DFT results

We ran DFT (PBEsol) on SnGe2SiO8 (C2/m) (-1% uniaxial strain along [001]) and found that its distance from oxygen to the furthest atom in its first coordination sphere is 2.037 Å and its average transverse strain is 0.344 %.

When ordered Ge0.5Si0.5O2 (Cmmm) (+1% biaxial strain in the (001) plane) is calculated with DFT (PBEsol), the distance from oxygen to the furthest atom in its first coordination sphere is 1.952 Å and the ε⊥ (normal to the (001) plane) is -0.562 %.

We ran DFT (PBE) on Hf2ZrNbO8 (Pmm2) (-1% biaxial strain in the (001) plane) and found that its distance from oxygen to the furthest atom in its first coordination sphere is 2.065 Å and its ε⊥ (normal to the (001) plane) is 0.504 %.

We ran DFT (PBEsol) on ordered Hf0.25Ti0.75O2 (Immm) (+0.75% biaxial strain in the (001) plane) and found that its distance from oxygen to the furthest atom in its first coordination sphere is 2.067 Å and its ε⊥ (normal to the (001) plane) is -0.254 %.

We ran DFT (PBEsol) on Mn2OS (P2_1/m) (-1.6% biaxial strain in the (100) plane) and found that its distance from oxygen to the furthest atom in its first coordination sphere is 2.160 Å and its ε⊥ (normal to the (100) plane) is 1.469 %.

We ran DFT (PBEsol) on ordered Zr0.25Ti0.75O2 (C222) and found that its distance from oxygen to the furthest atom in its first coordination sphere is 2.111 Å.

We ran DFT (PBEsol) on YVO3 (Imma) and found that its distance from oxygen to the furthest atom in its first coordination sphere is 2.199 Å.

When Pb3Ti2SnO9 (Cm) (+1.5% biaxial strain in the (001) plane) is calculated with DFT (PBE), the distance from oxygen to the furthest atom in its first coordination sphere is 2.089 Å and the ε⊥ (normal to the (001) plane) is -0.814 %.

We ran DFT (PBEsol) on HfZrO4 (P21) (+2.4% biaxial strain in the (010) plane) and found that its distance from oxygen to the furthest atom in its first coordination sphere is 2.294 Å and its ε⊥ (normal to the (010) plane) is -2.040 %.

We ran DFT (PBE) on CdSnSiGeO7 (P1) (-1% biaxial strain in the (001) plane) and found that its distance from oxygen to the furthest atom in its first coordination sphere is 1.782 Å and its ε⊥ (normal to the (001) plane) is 1.127 %.

When VOF (vanadium(III) oxyfluoride) (P2_1/c) (+0.5% uniaxial strain along [001]) is calculated with DFT (PBEsol), the distance from oxygen to the furthest atom in its first coordination sphere is 2.039 Å and the average transverse strain is -0.164 %.

We ran DFT (PBEsol) on HfTiO4 (P21212) and found that its distance from oxygen to the furthest atom in its first coordination sphere is 2.164 Å.